First-principles data

DFT-PBEsol run on amorphous SiO2 with a surface OH density of 4.1 nm⁻², band of the O-H stretch of weakly hydrogen-bonded OH bonded to Si (one mode per cell) at the reacting site after the step O-H* + Si(nPr)Cl3 → O-Si(nPr)Cl2* + HCl, 1.5 nm² cell (remark: one small patch, and a learned potential made the glass; the product may have lower forms) finished: mean bond distance of the stretching bonds = 0.985 Å
DFT-PBEsol run on (OH + H)/Si(100)-(2×1) with one pair on every dimer and all pairs oriented alike along the row, band of the Si-O stretch of OH bonded to Si (4 modes per cell), 1.2 nm² cell finished: mean bond distance of the stretching bonds = 1.677 Å
rev-vdW-DF2 run on (0001) surface of β-Si3N4 bearing 6.0 NH2 and 6.0 NH per square nanometer, band of the symmetric N-H stretch of weakly hydrogen-bonded NH2 bonded to Si (3 modes per cell) at the reacting site before the step N-H* + HfCp(NMe2)3 → N-Hf(C5H5)(NMe2)2* + HNMe2, 1.5 nm² cell finished: mean bond distance of the stretching bonds = 1.021 Å